Computed values

Measurements on BaO (Fm-3m) find a band gap of 3.98 eV (NaCl structure, 2 K, direct, at X). At the DD-r²SCANH with spin-orbit coupling level, rock salt BaO (space group Fm-3m, #225) shows a calculated bandgap of 4.3 eV. According to HSE06, ilmenite-type CuO3V (space group R-3, #148) has a calculated bandgap of 1.4 eV.